First-principles data

According to ωB97X-D3(BJ), gaseous TiCp2Cl (name: chlorobis(cyclopentadienyl)titanium) has a zero-point energy of 4.700 eV. According to ωB97X-D3(BJ), gaseous MoCl3(PMe3)⁺ (triplet, cation of: trichloro(trimethylphosphine)molybdenum) has a zero-point energy of 3.271 eV. At the ωB97X-D3(BJ) level, gaseous BCl3(PH3)⁻ (doublet, anion of: trichloro(phosphine)boron) shows a zero-point energy of 0.868 eV, a lowest harmonic wavenumber of 129 cm-1 and a highest harmonic wavenumber of 2440 cm-1. According to ωB97X-D3(BJ), gaseous Ta(SiMe3)F4 (name: tetrafluoro(trimethylsilyl)tantalum) has a zero-point energy of 3.295 eV. At the ωB97X-D3(BJ) level, gaseous SiCl2(NCMe) (name: (acetonitrile)dichlorosilicon) shows a zero-point energy of 1.374 eV. According to ωB97X-D3(BJ), gaseous IrCl2Br⁺ (quartet, cation of: bromodichloroiridium) (remark: a ground state's spin is unsure) has a zero-point energy of 0.097 eV. According to ωB97X-D3(BJ), gaseous GeCl4(NMe3) (name: tetrachloro(trimethylamine)germanium) has a zero-point energy of 3.567 eV. According to ωB97X-D3(BJ), gaseous GeMe(OMe)2 (name: dimethoxo(methyl)germanium) has a zero-point energy of 3.283 eV. At the ωB97X-D3(BJ) level, gaseous TiCpBr2⁺ (singlet, cation of: dibromo(cyclopentadienyl)titanium) shows a zero-point energy of 2.394 eV. At the ωB97X-D3(BJ) level, gaseous MnOF (name: fluorooxomanganese) shows a zero-point energy of 0.089 eV. At the ωB97X-D3(BJ) level, gaseous Sn(NH2)⁻ (triplet, anion of: amidotin) shows a zero-point energy of 0.640 eV. According to ωB97X-D3(BJ), gaseous ZnMe(tBu)⁺ (doublet, cation of: (tert-butyl)(methyl)zinc) has a zero-point energy of 4.217 eV.